[r²SCAN] lead cadmium niobium oxide (Pb3CdNb2O9) (space group Cm, no. 8): ion-clamped dielectric constant (r²SCAN) = 5.52
[r²SCAN] copper germanide (Cu6Ge) (space group R-3m, no. 166): volume per atom = 12.0 A^3/atom
[the study of adsorption in HSE06 (starting from r2SCAN's structures)] intermetallic HfRuGa (space group P-62m, no. 189), (10-11) slab: HSE06 adsorption energy of H = -1.148 eV
[r²SCAN] Ba3Nb4O12 (space group P4/mmm), (110) surface: surface energy σ = 1.19 J/m^2
[HSE06 with spin-orbit coupling where it matters, over all directions] Ga3AlP4 (space group I-42m), carriers: electrons: CBM effective mass = 0.40 m_e
[r²SCAN] LiRh2Bi (space group Fm-3m): E_surf for the lowest-energy termination of the most easily formed face = 0.49 J/m^2, work function of the most stable termination of the lowest-energy surface = 3.35 eV
[a fit to the RPA's screening (on r2SCAN's bands)] magnesium mercury oxide (MgHgO2) (space group R-3m, no. 166): screening parameter = 1.34 Å⁻¹
[r²SCAN] strontium gold antimonide (Sr2AuSb) (space group Fm-3m, no. 225): volumetric mass density = 6.69 g/cm^3, energy relative to competing phases = 15 meV per atom, cohesive energy (E_coh) = 3.45 eV/atom
[r²SCAN] intermetallic PtIn (space group C2/m, no. 12), (20-1) slab: vacuum work function = 4.43 eV
[r2SCAN, quasi-harmonic to first order] rhodium zinc aluminum boride (Rh18Zn10AlB8) (space group P4/mbm, no. 127): αV/3 at 300 K (r2SCAN) = 9.7 ppm/K, r2SCAN average linear TEC in the range 300–1000 K = 10.6 ppm/K, thermodynamic Gruneisen parameter γth at T = 300 K from the r2SCAN meta-GGA = 2.04, r2SCAN thermal pressure coefficient at 300 K = 6.14 MPa/K
[r2SCAN+rVV10] intermetallic YHg (space group Pm-3m, no. 221): ΔHf = -0.62 eV/atom
[r²SCAN] In3AsO7 (space group C222_1, no. 20), (011) slab: ionisation energy = 6.86 eV
[r²SCAN] SmCo4B4 (space group P42/n): G = 119 GPa, Young's modulus of elasticity = 301 GPa
[r2SCAN+rVV10] intermetallic Th3MgBi5 (space group P6_3/mcm, no. 193): ΔHf = -0.66 eV/atom
[r2SCAN+rVV10] thallium silver aluminum telluride (TlAg2AlTe4) (space group I-4, no. 82), neutral point defect V_{Te}, in the tellurium-rich limit: defect formation enthalpy ΔHf = 1.69 eV
[G0W0@r2SCAN (with r2SCAN's spin-orbit coupling added)] gallium aluminum nitride (Ga2AlN3) (space group Imm2, no. 44): calculated minimum direct band gap (G0W0+SOC) = 4.23 eV, calculated minimum direct gap minus fundamental gap from G0W0 with spin-orbit coupling = 0.00 eV
[r2SCAN+rVV10] strontium rhodium germanide (SrRh3Ge2) (space group P6/mmm, no. 191), (30-31) slab: surface energy σ = 1.77 J/m^2
[r²SCAN] gadolinium gallium oxide (Gd3GaO) (space group Pm-3m, no. 221): volume per atom = 21.5 A^3/atom
[r2SCAN+rVV10] Sr2GeSe4 (space group Ama2): energy cost of the most favourable interchange of two atoms of different species = 2.72 eV
[r²SCAN] cubic perovskite SrTaO3, (110) slab: surface energy σ = 1.09 J/m^2
[r²SCAN] strontium tungsten oxide (Sr3W2O9) (space group C2/c, no. 15): bulk modulus K = 107 GPa
[r²SCAN] intermetallic RuPdAl2 (space group P4/mmm, no. 123): calculated electronic band gap = 0.00 eV
[the study of a defect (r2SCAN, against HSE06's band edges)] indium gallium oxide (In3GaO6) (space group Ia-3, no. 206), point defect Cu_{i}: E_f(defect) at EF = (EV + EC)/2 for the most favorable chemical potentials = 1.13 eV, ΔEf of the interstitial (EF at mid-gap, μ of the pure element) = 1.13 eV
[r²SCAN] lanthanum palladium antimonide (La3Pd4Sb4) (space group Immm, no. 71): volume per atom = 24.7 A^3/atom